SiHN(C(CH$_{3}$)(NCH$_{3}$))(CH$_{3}$)/Rh(111) by rev-vdW-DF2 (remark: some starts fell apart, so it may be short-lived) => smallest bond length between N of the adsorbate and Rh of the surface 2.08 Å, smallest bond length between Si of the adsorbate and Rh of the surface 2.27 Å, longest C–N bond in the adsorbed species 1.48 Å, adsorbate C–C bond length 1.50 Å, N–Si bond length in the adsorbate 1.92 Å, Si–H bond length in the adsorbate 1.51 Å